DFT results

Task: estimate the r²SCAN+D4 result for (SOCl2)(POCl3) (No. 1).
Answer: net magnetic moment μ 0.00 μ_B/atom

Q: What does PBE give for CuWO4 (No. 2)?
A: The net magnetic moment μ is 0.00 μ_B/atom.

Task: estimate the rev-vdW-DF2 result for Cs2AgSr2I5 (No. 123).
Answer: net magnetic moment μ 0.00 μ_B/atom

Task: estimate the r²SCAN result for LiIn3W5O20 (Pc).
Answer: net magnetic moment μ 0.00 μ_B/atom

Task: estimate the r²SCAN result for LuYZr2N4 (No. 123).
Answer: net magnetic moment μ 0.00 μ_B/atom

Task: estimate the r²SCAN+rVV10 result for K2PdBrF3 (No. 26).
Answer: net magnetic moment μ 0.00 μ_B/atom

Task: estimate the PBE result for LiSrAuGe (No. 156).
Answer: net magnetic moment μ 0.00 μ_B/atom

Task: estimate the HSE06 result for CsK(ClO4)2 (No. 119).
Answer: net magnetic moment μ 0.00 μ_B/atom